Computed values

TiGeSi (space group C2/c), +1.5% uniaxial deformation along [100], cell otherwise fixed / PET-OMAD-S (machine-learned potential) / E(ε) − E(0) 2.635 meV/atom / axial stress under uniaxial loading (tensile positive) 3.760 GPa
IrSn2 (space group Fm-3m), at 2 GPa / GGA-PBEsol (remark: without LO-TO splitting) / maximum zone-center phonon frequency (no LO-TO splitting) 157 1/cm